Formula, Space group, Method, Result
NaLiBe2N2 (sodium lithium beryllium nitride), #4, r2SCAN+rVV10, formation energy -0.9 eV per atom
BaCe2ThO6, P-3m1, r2SCAN+U, density 7.48 g/cm³; energy above competing phases 37 meV/atom
SrAlSnH (strontium aluminum tin hydride), #129, r2SCAN meta-GGA, magnetic moment 0.0 μB per atom
EuCl2·2H2O, #15, r2SCAN+D3, formation energy -1.7 eV per atom
Ba3Fe2O7 (barium iron oxide), #6, r2SCAN+U, volume 15 Å³ per atom
Ca2FeGaO5 (calcium iron gallium oxide), #46, a study of an altermagnet's splitting in HSE06 (with r2SCAN's k-mesh correction), mean altermagnetic splitting in HSE06 0.007 eV
LiMo2BO8, P2, r2SCAN meta-GGA, formation energy -2.2 eV per atom
Ca-Pt-Pb compound CaPtPb, #62, r2SCAN meta-GGA, bulk modulus 75 GPa